Simulation summary

When a (001) film of Hf2Au (about 12 Å thick) is calculated with LDA, the density of states within about 0.2 eV of the Fermi energy is 1.381 states/eV per atom.